Calculated properties

Within G0W0@ωB97X-D3(BJ)//ωB97X-D3(BJ), gaseous MoCp2Br (name: bromobis(cyclopentadienyl)molybdenum) (remark: not checked against measurements) is found to have a binding energy of occupied level 7 counted down from the HOMO, degenerate levels counted once of 9.8 eV, a binding energy of occupied level 8 counted down from the HOMO, degenerate levels counted once of 10.1 eV, a binding energy of occupied level 9 counted down from the HOMO, degenerate levels counted once of 10.2 eV, a binding energy of occupied level 10 counted down from the HOMO, degenerate levels counted once of 10.3 eV, a binding energy of occupied level 11 counted down from the HOMO, degenerate levels counted once of 12.7 eV and a binding energy of occupied level 12 counted down from the HOMO, degenerate levels counted once of 13.4 eV.
The band of the Si-H stretch of SiH bonded to two Si and Sn (one mode per cell) at the reacting site after the step H* + H* → H2(g) (at neighbouring atoms of two dimers in one row (Si-H and Sn-H)) on Si(001)-2x1 with a chemisorbed H layer (slab model with a cell area of 2.4 nm²) was studied in PBEsol (remark: the product may have lower forms), where its average length of the stretching bonds equals 1.510 Å.
Within RPBE on r2SCAN geometries, interstitial Ga in Ta4N5 in I4/m (remark: not checked against measurements) is found to have a dissolution energy of Ga, referenced to bulk Ga of 3.39 eV.
the gas-phase ion-pair formation e⁻ + NEtMe2 → NMe2⁺ (rearranged) + C2H5⁻ + e⁻ (parent molecule: ethyldimethylamine) was studied in r2SCAN-D4//ωB97X-D3(BJ) (remark: not checked against measurements), where its thermochemical reaction threshold ΔE(0 K) equals 9.28 eV.
Within r2SCAN-D4/SMD//B3LYP-D4 with 12 explicit outer waters, the aqueous-phase deprotonation [La(C2H4NO2)(H2O)8]²⁺ → [La(C2H4NO2)(OH)(H2O)6]⁺ + H⁺ + H2O (ligand, in any protonation state: glycinate) (remark: the same calculation in ωB97M-V/SMD missed its lab check; the method's mean absolute error on like measurements is 2.6 log units) is found to have an acidity constant pK_a at 25 °C of 7.9.
Within HSE06 on r2SCAN geometries, a Zn atom (bonded to 4 O at 1.92 to 2.04 Å) in a-In-Zn-O (cation ratio In:Zn = 1:5) (sample 4, generated by quenching, no defect introduced) (remark: such values missed their lab check; a learned potential made the glass) is found to have a ⁶⁷Zn quadrupole coupling constant (C_Q) of 23.3 MHz.
The N-vacancy pair (N(O)–v(In)) in indium gallium zinc oxide InGaZnO4 in P2/m, no. 10 (Ga and Zn ordered in rows, charge +1, spin 1/2, on the In site with 6 O at a mean 2.19 Å and the O site with 1 Ga and 3 In at a mean 2.15 Å, about C1 symmetry, nucleus: In with 6 O at 2.08 to 2.44 Å, 3.32 Å from the atom with the most spin) was studied in r2SCAN on HSE06 geometries (remark: the isotropic part lacks core polarization), where its A_iso(¹¹⁵In) equals 123 MHz and its anisotropic ¹¹⁵In hyperfine interaction constant b (A∥ = a + 2b) equals 6.31 MHz.
Within r2SCAN+rVV10//rev-vdW-DF2, CH3F adsorbed on the Si-terminated HfSi(210) surface (b < c < a) (remark: the same calculation in rev-vdW-DF2 missed its lab check on binding energies) is found to have a harmonic ΔG_ads at 200 °C, 10 Pa of 0.35 eV, a harmonic ΔG_ads at 300 °C, 10 Pa of 0.57 eV and a harmonic ΔG_ads at 400 °C, 10 Pa of 0.77 eV.
cyclopentadienyl tris(dimethylamido)zirconium on clean Pd(111) (not dissociated, surface concentration 0.95E14 cm-2) was studied in rev-vdW-DF2, where its shortest bond length between an N atom of the adsorbate and an Pd atom of the surface equals 2.18 Å.
Within DD-PBE0 on HSE06 geometries, B on Si's site next to Hf on Si's site in β-Si3N4 in P63/m (charge 0, spin 1/2, about Cs symmetry, nucleus: Si with 4 N at 1.69 to 1.76 Å, 1.76 Å from the atom with the most spin) is found to have a Voronoi spin population of the atom of 0.007 electrons.
the reaction SiH4* → SiH3* + H* on Mo(110) precovered with 2.3 acac per nm² (1.75 nm² cell, acac: acetylacetonate) was studied in RPBE//rev-vdW-DF2 (remark: an adsorbed state may be short-lived; it may split as it lands; the layer has a lower arrangement that the search missed; no saddle, as the path falls straight to the products), where its energy of the highest point on the proposed path relative to the adsorbed reactant equals 0.03 eV.
Ca on Ga's site next to a vacancy of O in beta-Ga2O3 in C2/m (in its lowest form at each charge) was studied in HSE06 (remark: the supercell may bias an open shell's anisotropy; not checked against measurements), where its change in formation energy per unit tensile biaxial strain in the (001) plane for charge state +2 with the Fermi level at the valence band maximum equals -86 meV/% and its ∂E_form/∂ε for [100] uniaxial loading with free lateral relaxation, tensile strain positive, charge +2, Fermi energy at the VBM equals 33 meV/%.